When iron incorporated on the cobalt sublattice (Fe_{Co}) (site 1 of 3) in Co3U [#12] (1-in-27 replacement) is calculated with PET-OMat-S (machine-learned potential), the ΔE_sub is 0.11 eV.

When gallium incorporated on the germanium sublattice (Ga_{Ge}) (site 1 of 2) in Hf3Ge3N8 [#5] (1-in-6 replacement) is calculated with HSE06 (remark: doubtful: it includes the strain energy of another functional's geometry), the ΔE_sub is 0.78 eV.

When La substituting for Mo (site 1 of 2) in delta-MoN [P63mc] (1 in 16) is calculated with PET-OMat-S (machine-learned potential), the ΔE_sub is 1.79 eV.

When hafnium incorporated on the tin sublattice (Hf_{Sn}) in SnSr2O4 [#138] (1-in-4 replacement) is calculated with PBEsol, the ΔE_sub is -5.38 eV.

When phosphorus incorporated on the tin sublattice (P_{Sn}) (site 5 of 5) in Sn5Ge3Si4 [#6] (1-in-10 replacement) is calculated with r²SCAN, the ΔE_sub is 0.14 eV.

When selenium incorporated on the tellurium sublattice (Se_{Te}) in Ag2SrTe2 [#139] (1-in-18 replacement) is calculated with r²SCAN, the ΔE_sub is -0.30 eV.

When arsenic incorporated on the antimony sublattice (As_{Sb}) in LaMg8Sb6 [#148] (1-in-12 replacement) is calculated with r2SCAN+SOC (remark: doubtful: it includes the strain energy of another functional's geometry), the ΔE_sub is -0.49 eV.

When tungsten incorporated on the silicon sublattice (W_{Si}) (site 1 of 3) in HP2-SiS2 (1-in-12 replacement) is calculated with optB88-vdW (remark: doubtful: it includes the strain energy of another functional's geometry), the ΔE_sub is 2.25 eV.

We ran PBEsol on Pd substituting for Rh in La5Rh2Au [Fmmm] (1 in 8) and found that its ΔE_sub is 0.06 eV.

When Ga substituting for Si (site 1 of 2) in TiMo2Si2C5 [P3m1] (1 in 8) is calculated with PET-OMAD-S (machine-learned potential), the ΔE_sub is 1.50 eV.

When sodium incorporated on the lead sublattice (Na_{Pb}) (next to 6 Se) in ordered PbSe0.4Te0.6 [#12] (1-in-15 replacement) is calculated with r²SCAN, the ΔE_sub is -0.55 eV.

When Al substituting for As in a sheet of Co2AsTe2 (1 in 7) is calculated with r²SCAN, the ΔE_sub is 0.45 eV.

We ran PBEsol on bromine incorporated on the tellurium sublattice (Br_{Te}) in ordered CdS0.75Te0.25 [#8] (1-in-4 replacement) and found that its ΔE_sub is -0.08 eV.

When germanium incorporated on the bismuth sublattice (Ge_{Bi}) in BiGaSr4 [#15] (1-in-4 replacement) is calculated with PBEsol, the ΔE_sub is 0.92 eV.

We ran HSE06+D3(BJ) on antimony incorporated on the selenium sublattice (Sb_{Se}) (site 4 of 5) in Pt3Zr2Se10 [#164] (1-in-30 replacement) and found that its ΔE_sub is 2.28 eV.

When nickel incorporated on the ruthenium sublattice (Ni_{Ru}) (next to 6 Ru and 8 Ti) in Ru3Ti2Sc [#123] (1-in-12 replacement) is calculated with r²SCAN, the ΔE_sub is 0.72 eV.

We ran r²SCAN on lead incorporated on the lithium sublattice (Pb_{Li}) (site 1 of 2) in SnZnLi2Se4 [#7] (1-in-8 replacement) and found that its ΔE_sub is 2.69 eV.

We ran HSE06 on nitrogen incorporated on the oxygen sublattice (N_{O}) (next to 2 Al and 1 V) in VAlO4 [#30] (1-in-16 replacement) and found that its ΔE_sub is 4.78 eV.

We ran PBEsol on molybdenum incorporated on the chromium sublattice (Mo_{Cr}) (4-fold site) in Cr5MgSe8 [#119] (1-in-10 replacement) and found that its ΔE_sub is 1.57 eV.

When gold incorporated on the germanium sublattice (Au_{Ge}) in Hf2Ge [#140] (1-in-8 replacement) is calculated with SCAN+rVV10 (remark: doubtful: it includes the strain energy of another functional's geometry), the ΔE_sub is 1.03 eV.

When chlorine incorporated on the oxygen sublattice (Cl_{O}) (site 3 of 3) in InSr2SbO6 [#14] (1-in-24 replacement) is calculated with r²SCAN, the ΔE_sub is 3.70 eV.

When zirconium incorporated on the titanium sublattice (Zr_{Ti}) in Cu4TiMg [#216] (1-in-4 replacement) is calculated with MACE-MPA-0 (machine-learned potential), the ΔE_sub is -0.62 eV.

We ran PET-OMat-S (machine-learned potential) on Ge substituting for Si in CaNi3Si2 [P6/mmm] (1 in 12) and found that its ΔE_sub is 0.48 eV.

When Hf substituting for Sc in Sc3C2 [R-3c] (1 in 18) is calculated with SevenNet-l3i5 (machine-learned potential), the ΔE_sub is -0.48 eV.

When Pd substituting for Cu (next to 4 Cr and 8 Pt) in CrPt4Cu3 [C2/m] (1 in 12) is calculated with PBEsol, the ΔE_sub is 0.14 eV.

When tin incorporated on the selenium sublattice (Sn_{Se}) (site 1 of 2) in ε-GaSe (1-in-16 replacement) is calculated with r2SCAN+D3(BJ) (remark: doubtful), the ΔE_sub is 3.20 eV.

When indium incorporated on the lead sublattice (In_{Pb}) in Pb2AgClBr4 [#12] (1-in-6 replacement) is calculated with r²SCAN, the ΔE_sub is 1.16 eV.

When silver incorporated on the calcium sublattice (Ag_{Ca}) in Ca2Cs2PAs [#99] (1-in-8 replacement) is calculated with PBEsol, the ΔE_sub is 2.61 eV.

When lutetium incorporated on the yttrium sublattice (Lu_{Y}) (5-fold site) in Ir3Y5 [#9] (1-in-20 replacement) is calculated with PET-OMAD-S (machine-learned potential), the ΔE_sub is -0.04 eV.

We ran PBEsol on Zn substituting for Al (next to 4 As) in In3Al2As4Sb [C2] (1 in 6) and found that its ΔE_sub is 0.87 eV.

When hafnium incorporated on the zirconium sublattice (Hf_{Zr}) (next to 12 Zn and 4 Zr) in Zn8Zr3Sc [#156] (1-in-9 replacement) is calculated with r²SCAN, the ΔE_sub is 0.24 eV.

We ran LDA on zinc incorporated on the silver sublattice (Zn_{Ag}) in Ga4CuAg [#123] (1-in-4 replacement) (remark: doubtful: it includes the strain energy of another functional's geometry) and found that its ΔE_sub is 0.08 eV.